Calculated properties

Calculations on PdS(11-20) (P6<sub>3</sub>/mmc) (9.0 Å film) with BLYP yield an E<sub>vac</sub> − E<sub>F</sub> of 4.87 eV. Calculations on a (110) slab of RhCo (about 9 Å thick ({100} on the underlying cubic axes), with Nb for the outermost Co) with MS-B86bl yield an E<sub>vac</sub> − E<sub>F</sub> of 4.68 eV.